Formula & System & Method & Remark & Result \\
\hline
hydroxylated α-cristobalite SiO₂(101) with 4.9 single silanols per nm² & reaction O-Ni(C5H5)* + H2S → O-Ni(SH)* + CpH (co-reactant's ligand exchange; following O-H* + NiCp2 → O-Ni(C5H5)* + CpH; the grafted Ni is bonded to one O of the surface), 1.63 nm² surface cell & HSE06-D3(BJ)//r²SCAN+rVV10 & not checked against measurements & reaction energy ΔE, separated reactants → separated products 0.44 eV; energy of reaction from isolated reactants to isolated products, at the best site identified 0.27 eV; reaction energy ΔE, separated reactants → adsorbed products (before desorption) -0.20 eV; desorption energy of the gas-phase product 0.65 eV \\
N₂H₄(ad) → NH₂NH(ad) + H(ad) on Cp/Ir(111) (Cp precoverage 1.9 × 10¹⁴ cm⁻²) & surface cell area 1.61 nm² & r²SCAN+rVV10//rev-vdW-DF2 & not checked against measurements; the layer has a lower arrangement that the search missed & reaction energy relative to isolated adsorbed species, without coadsorbate interactions -0.36 eV \\
glassy Ta₃N₅ & reaction Ta-N + H2S → Ta-SH + H-N of one molecule with one Ta-N bond, attack on the Ta of an TaN6 unit at one 2.06 Å bond chosen for a low saddle point, leaving N shared by 3 Ta at 100° and 144° to that bond & rev-vdW-DF2 on r²SCAN+rVV10 geometries & the same calculation in r2SCAN+rVV10 missed its lab check on reaction energies; a learned potential made the glass; other bonds change too; the search is unsure in glasses with a metal; the molecule falls apart with no barrier; includes a lasting rearrangement of the glass; the search may have missed a lower form & reaction energy ΔE referenced to the isolated molecule and the bare glass, negative if favorable 0.45 eV \\
the reaction NiCl2* → NiCl* + Cl* on Al/Ni-terminated NiAl(110) precovered with 22.4 Ni per nm² & 0.94 nm² cell & r²SCAN+rVV10//rev-vdW-DF2 & this method puts whole depositions too far uphill; the surface itself rearranges; may include the slab's own magnetism; the layer rearranges into a higher form than its reference, and a lower one may exist; an adsorbed state may be short-lived; the layer rearranges into a lower form than its reference & reaction energy relative to isolated adsorbed species, without coadsorbate interactions -0.11 eV \\
reaction CN* → C* + N* on Al-terminated D023-ZrAl3(110) & - & r²SCAN+rVV10//rev-vdW-DF2 & not checked against measurements & reaction energy relative to isolated adsorbed species, without coadsorbate interactions -0.56 eV \\
the reaction Al(C2H5)Cl2* → AlCl2* + C2H5* on Al/Cu-terminated η2-CuAl(001) (axes b < c < a) & - & RPBE//rev-vdW-DF2 & this method puts whole depositions too far uphill & reaction energy relative to isolated adsorbed species, without coadsorbate interactions 0.40 eV \\
reaction SiBr* + H* → HBr* + Si* on Mo/Si-terminated tetragonal MoSi2(110) & - & RPBE//rev-vdW-DF2 & not checked against measurements & reaction energy relative to isolated adsorbed species, without coadsorbate interactions 0.76 eV \\
otherwise adsorbate-free InAs(110) surface & reaction CH3* → CH2* + H* (decomposition of an adsorbed fragment; the group's H moves to a surface As atom that is bonded to its site, and its C atom bonds to a surface In atom that is two bonds from its site) at two bonded surface atoms (In-CH3 and As-H), 1.57 nm² surface cell & r²SCAN+rVV10 & not checked against measurements & reaction energy ΔE 1.89 eV \\
glassy Zr₂Al₂O₇ & reaction Al-O + HCl → Al-Cl + H-O of one molecule with one Al-O bond, one scissile bond of 1.83 Å chosen for a low-energy product, 5 O around the attacked Al, 2 Al and 1 Zr around the leaving O at 111° and 127° to the scissile bond & r²SCAN+rVV10 & this method missed its lab check on reaction energies; a learned potential made the glass; other bonds change too; the search is unsure in glasses with a metal; the molecule splits at another bond first; the attacked bond doesn't fully break & reaction energy ΔE referenced to the isolated molecule and the bare glass, negative if favorable -0.12 eV \\
SiH₂I₂* dissociation to SiH₂I* and I* on the Ni/Si-terminated NiSi(111) surface at a preadsorbed Cl coverage of 6.9 nm⁻² & surface cell area 1.16 nm² & rev-vdW-DF2 & not checked against measurements; it may split as it lands & reaction energy relative to isolated adsorbed species, without coadsorbate interactions -0.34 eV \\
glassy As₂Se₃ & reaction Se-Se + H2O → Se-OH + H-Se of one molecule with one Se-Se bond, single bond picked as typical, 2.37 Å, attacked Se with Se/As neighbour counts 1/1, leaving Se with Se/As counts 1/1, angle 101° to the bond & PBE0-D3(BJ) on r²SCAN+rVV10 geometries & the same calculation in r2SCAN+rVV10 missed its lab check on reaction energies; a learned potential made the glass & reaction energy ΔE referenced to the isolated molecule and the bare glass, negative if favorable 1.14 eV \\
SiH₂I₂(ad) → SiHI₂(ad) + H(ad) on RuSi(110) (CsCl prototype, Ru/Si-terminated) with TMM precoverage 2.1 nm⁻² & 0.97 nm² cell, tmm: trimethylenemethane & r²SCAN+rVV10//rev-vdW-DF2 & not checked against measurements; the surface itself rearranges; the layer rearranges into a higher form than its reference, and a lower one may exist; it may split as it lands & reaction energy relative to isolated adsorbed species, without coadsorbate interactions -1.08 eV \\
hydroxylated hexagonal La2O3(0001), with 10.0 OH per nm² & reaction O-AlCl2* + H2O → O-AlCl(OH)* + HCl (co-reactant's ligand exchange; following O-H* + AlCl3 → O-AlCl2* + HCl; the grafted Al is bonded to one O and one OH of the surface), 1.20 nm² cell & r²SCAN+rVV10 & not checked against measurements; other bonds change too & reaction energy ΔE, separated reactants → separated products 0.43 eV; reaction energy ΔE, separated reactants → adsorbed products (before desorption) 0.13 eV; desorption energy of the gas-phase product 0.29 eV \\
elementary step C₂H₆* → C₂H₅* + H* on the Al/Cu-terminated θ-CuAl₂(101) surface & - & r²SCAN+rVV10//rev-vdW-DF2 & not checked against measurements & reaction energy relative to isolated adsorbed species, without coadsorbate interactions -0.06 eV \\
glassy Al₂SiO₅ & reaction Al-O + NH3 → Al-NH2 + H-O of one molecule with one Al-O bond, one representative bond of length 1.8 Å between the attacked Al (bound to 4 O) and the departing O (bound to 1 Si and 2 Al, at 92° and 138° to the bond) & rev-vdW-DF2 on r²SCAN+rVV10 geometries & the same calculation in r2SCAN+rVV10 missed its lab check on reaction energies; a learned potential made the glass; other bonds change too; the search is unsure in glasses with a metal & reaction energy ΔE referenced to the isolated molecule and the bare glass, negative if favorable 1.52 eV \\
dissociation of adsorbed HCl into adsorbed Cl and H on Ni(111) & - & r²SCAN+rVV10//rev-vdW-DF2 & not checked against measurements & reaction energy relative to isolated adsorbed species, without coadsorbate interactions -1.96 eV \\
reaction Mo(N(CH3)2)4* + H* → Mo(N(CH3)2)3* + HN(CH3)2* on Si-terminated Mo5Si3(110) & - & r²SCAN+rVV10//rev-vdW-DF2 & this method puts whole depositions too far uphill & reaction energy relative to isolated adsorbed species, without coadsorbate interactions -0.82 eV \\
β-Si3N4(0001) with 6.0 NH2 and 6.0 NH per nm² & etch step (*N)2(*NH)Si(SH) + HCl(g) → (*N)2(*NH)SiCl + H2S(g) (HCl replacing SH), 1.50 nm² cell & RPBE//r²SCAN+rVV10 & not checked against measurements & overall reaction energy (isolated reactants to isolated products) -0.42 eV; energy of the adsorbed products relative to the separated reactants -0.40 eV; desorption energy E_des of the volatile product -0.02 eV \\
surface reaction SiBr₂Cl₂* → SiBr₂Cl* + Cl* over ZrSi₂(021), Si-terminated, axes c < a < b & - & optB88-vdW//rev-vdW-DF2 & not checked against measurements & reaction energy relative to isolated adsorbed species, without coadsorbate interactions -1.64 eV \\
the reaction AlH(CH3)2* → Al(CH3)2* + H* on Al-terminated Al3Ti(110) precovered with 3.6 N(CH3)2 per nm² & 1.4 nm² cell & r²SCAN+rVV10//rev-vdW-DF2 & this method puts whole depositions too far uphill; the layer rearranges into a higher form than its reference, and a lower one may exist; an adsorbed state may be short-lived; it may split as it lands & reaction energy relative to isolated adsorbed species, without coadsorbate interactions -0.19 eV \\
elementary step TaNI₃* → TaNI₂* + I* on the N-terminated (10-11) surface of ε-phase TaN & - & RPBE//rev-vdW-DF2 & this method puts whole depositions too far uphill & reaction energy relative to isolated adsorbed species, without coadsorbate interactions -0.55 eV \\
SiI₂CH₂CHCH₂* → SiICH₂CHCH₂* + I* on Co/Si-terminated CoSi₂(110) & - & optB88-vdW//rev-vdW-DF2 & not checked against measurements; the surface itself rearranges & reaction energy relative to isolated adsorbed species, without coadsorbate interactions -0.17 eV \\
elementary step COH* → OH* + C* on the Si-terminated HfSi(210) slab (lattice axes b < c < a) & - & RPBE//rev-vdW-DF2 & not checked against measurements; the surface itself rearranges & reaction energy relative to isolated adsorbed species, without coadsorbate interactions -0.97 eV \\
glassy Ga₂O₃ & reaction Ga-O + HBr → Ga-Br + H-O of one molecule with one Ga-O bond, for one representative 2.01 Å Ga–O bond, attacked Ga coordinated by 6 O, leaving O by 3 Ga, at 112° and 136° to the breaking bond & rev-vdW-DF2 on r²SCAN+rVV10 geometries & the same calculation in r2SCAN+rVV10 missed its lab check on reaction energies; a learned potential made the glass; other bonds change too; the search is unsure in glasses with a metal; the molecule falls apart with no barrier; includes a lasting rearrangement of the glass & reaction energy ΔE referenced to the isolated molecule and the bare glass, negative if favorable 2.06 eV \\